DFT results

Sc4In3N7 in R3m, -4.5% uniaxial strain along [0001] | DFT (r2SCAN) | softest optical mode frequency at q = 0 (negative if unstable): 75.27 cm⁻¹ | ⟨ε$_∞$⟩: 8.510 | n$_∞$ (orientational average): 2.917
Cd$_2$Zn in #12 | WC (remark: doubtful) | mean magnitude of the group velocity on the Fermi surface: 13.03 10⁵ m/s